DFT results

rev-vdW-DF2 gives the band of the Hf-O stretch of OH bonded to Hf (mixed with the bend of OH bonded to Hf; the 3rd highest in wavenumber of 3 such; 2 modes per cell) at the reacting site before the step Hf-O-H* + ZnEt2 → Hf-O-ZnEt* + C2H6 (earlier: HfCl4 binds at O-H and loses Cl as HCl, then H2O replaces the grafted group's Cl with OH, releasing HCl (three times)) on α-cristobalite SiO$_2$(101) with a single-silanol density of 4.9 nm⁻² (supercell cross-section 1.6 nm²) a mean bond distance of the stretching bonds of 2.028 angstrom.